rev-vdW-DF2 predicts that the band of the bend of SiH bonded to Ge and two Si (2 modes per cell) at the reacting site after the step B2H6(g) → BH3* + BH3(g) (at two bonded surface atoms (bare Ge and bare Ge)) on otherwise H-covered Si(110) (1.3 nm² cell) (remark: the product may have lower forms) has an intensity-weighted harmonic frequency ΣI_iω_i/ΣI_i of 606 cm-1.

r²SCAN+rVV10 predicts that the band of the umbrella of CH3 bonded to O (mixed with the antisymmetric deformation of CH3 bonded to O; 2 modes per cell) at the reacting site after the step O-H* + SiPh(OMe)3 → O-SiPh(OMe)2* + MeOH on hydroxylated α-Al2O3(0001), with 15.3 bridging OH per nm² (1.4 nm² cell) (remark: such values missed their lab check in r2SCAN+rVV10; the product may have lower forms) has an intensity-weighted harmonic frequency ΣI_iω_i/ΣI_i of 1470 cm-1 and a harmonic frequency with H replaced by D of 1070 cm-1.

DFT-PBEsol predicts that the band of the bend of OH bonded to two Zn (mixed with the bend of OH bonded to Ga; the higher in wavenumber of 2 such; one mode per cell) at the reacting site before the step O-H* + O-SiH2(NHtBu)* → (O)2SiH2* + tBuNH2 (earlier: SiH2(NHtBu)2 binds at O-H and loses NHtBu as tBuNH2) on amorphous InGaZnO4 with 6.9 OH per nm² (1.2 nm² cell) (remark: such values missed their lab check in r2SCAN+rVV10; one small patch, and a learned potential made the glass) has a harmonic wavenumber of 916 cm-1.

DFT-r2SCAN gives a F(O)-Si(Y) pair in cubic O₃Y₂ (charge +2, C1 symmetry, local vibrational mode: the highest of 4, mainly a stretch of O-Si) (remark: its lab check passed, but had no case like this) a harmonic wavenumber of 793 cm-1, a harmonic frequency with the defect's ²⁸Si replaced by ³⁰Si of 782 cm-1 and a harmonic vibrational frequency with ¹⁸O substituted for ¹⁶O at an O site 1.68 Å from the defect Si atom of 770 cm-1.